Calculations on a surface Zr atom (bonded to 6 O; 1.9 Å below the adsorbate-free surface's top heavy atom) beside reacted Ta(NMe2)5 (turned into C10H31N5Ta (with H from the slab, on O)) on hydroxylated monoclinic ZrO<sub>2</sub>(-111) surface (4.5 bridging OH/nm²) (coverage = 0.75/nm2) with PBEsol ΔSCF on r2SCAN+rVV10 geometries (remark: its lab check passed, but had no case like this; other products may be lower; less sure for a transition metal in a compound) yield a Zr 3d5/2 BE shift from the substrate signal of 0.01 eV.